First-principles data

[HSE06 on r2SCAN geometries] low-density a-InGaZnO4 (ρ = 5.24 g/cm³), In atom (neighbours O at 2.13, 2.14, 2.15 and 2.33 Å; nearest metal Ga at 3.05 Å; 3.02 Å from the defect) with the most spin in its sphere at an O vacancy holding two H (charge +1; as one H on metal and a hydroxyl; the missing O was bonded to 1 In, 1 Ga and 1 Zn; nearest metals Ga at 1.7 Å, Zn at 2.0 Å, Zn at 2.9 Å, In at 3.0 Å and In at 3.6 Å) (remark: not checked against measurements; a learned potential made the glass; this method's Ga and In couplings were 30 to 70% too small in two measured radicals; the isotropic part lacks core polarization): isotropic hyperfine constant A_iso of ¹¹⁵In = 5621 MHz, ¹¹⁵In hyperfine coupling tensor principal component (smallest in magnitude) = 5550 MHz, intermediate-magnitude principal value of the ¹¹⁵In hyperfine tensor = 5556 MHz, principal hyperfine parameter Aii of ¹¹⁵In (largest in magnitude) = 5757 MHz